Task: estimate the HSE06 result for Y incorporated on the C sublattice in 4H-SiC (4H, C k site, +3 charge state, off-center Y, resembling a vacancy–interstitial pair) (remark: from a small supercell, whose images affect the defect strongly).
Answer: distance from Y to Si (the nearest Si among the neighbors of Y and of its starting site) 2.34 Å, stretching force constant between Y and Si (the nearest Si among the neighbors of Y and of its starting site) 15.3 eV/Å², distance from Y to Si (the 2nd nearest Si among the neighbors of Y and of its starting site) 2.37 Å, stretching force constant between Y and Si (the 2nd nearest Si among the neighbors of Y and of its starting site) 17.9 eV/Å², distance from Y to C (the 2 nearest C among the neighbors of Y and of its starting site) 2.41 Å and stretching force constant between Y and C (the 2 nearest C among the neighbors of Y and of its starting site) 6.1 eV/Å²